{"formula": "MgSbSe2Br", "sg": "C2/m", "xc": "DFT-PBEsol", "lowest ω_opt(Γ) (< 0 if imaginary) [cm^-1]": 44.69, "mean electronic dielectric constant ε_∞": 8.725, "orientation-averaged phonon thermal conductivity at room temperature [W m-1 K-1]": 1.418, "mean κ_lat of the monoisotopic crystal at room temperature [W m-1 K-1]": 1.431, "long-wavelength refractive index n_∞ averaged over polarisation directions": 2.954}
{"formula": "MnNiP4", "sg": "P2/m", "xc": "SevenNet-l3i5 (machine-learned potential)", "lowest ω_opt(Γ) (< 0 if imaginary) [cm^-1]": 102.7}